{"compound": "V_O with added H near the a-HfO2/a-Al2O3 interface", "system": "0.1 Å into the a-Al2O3 from interface 1", "method": "HISS", "remark": "one site in one model; shallow levels aren't counted; the passivant doesn't stay bonded at the defect; its depth differs with its charge", "stable charge state at the VBM of amorphous HfO2 [e]": 3, "thermodynamically stable charge state for EF at the a-HfO2 CBM [e]": -1}
{"compound": "TaN(100) (cubic, clean, distorted)", "system": "Si atom (in ClH2Si; bonded to 2 H and Cl, and to Ta of the surface) of reacted SiH2Cl2 (split into ClH2Si (on Ta) and Cl (on Ta)), coverage 0.65 × 10¹⁴ cm⁻²", "method": "r2SCAN ΔSCF on r2SCAN+rVV10 geometries", "remark": "not checked against measurements; the thin slab distorts; the surface is metastable, as it has a lower form; the slab is probably too thin, so it may be 0.4 eV off; other products may be lower", "Si 2p3/2 core-level shift (CLS) referenced to Si with 2 H and 2 Cl neighbors in the free SiH2Cl2 molecule, with the adsorbate-free substrate's work function added [eV]": -5.04, "initial-state contribution to the Si 2p3/2 core-level shift relative to Si bonded to 2 H and 2 Cl in gas-phase SiH2Cl2, after adding the work function of the adsorbate-free surface [eV]": -2.16, "final-state (screening) part of the Si 2p3/2 shift (relative to Si bonded to 2 H and 2 Cl in gaseous SiH2Cl2, after adding the adsorbate-free surface's work function) [eV]": -2.88}
{"compound": "H diffusion along the Σ5 (310)[001] symmetric tilt grain boundary in fcc Rh", "method": "RPBE", "remark": "the same calculation in r2SCAN missed its lab check", "hydrogen interstitial migration energy in the [001] direction [eV]": 0.14, "hydrogen interstitial migration energy in the [1-30] direction [eV]": 0.09}
{"compound": "isolated Ni⁰–Bi⁰ atom pair", "system": "different orbitals for different spins, lowest state found", "method": "scalar-relativistic r2SCAN", "mean-square total spin ⟨S²⟩ at a distance of 0.8 Å": 0.76, "mean-square total spin ⟨S²⟩ at a distance of 0.9 Å": 0.76, "mean-square total spin ⟨S²⟩ at a distance of 1 Å": 0.76, "mean-square total spin ⟨S²⟩ at a distance of 1.1 Å": 0.76, "mean-square total spin ⟨S²⟩ at a distance of 1.2 Å": 0.76, "mean-square total spin ⟨S²⟩ at a distance of 1.3 Å": 3.76}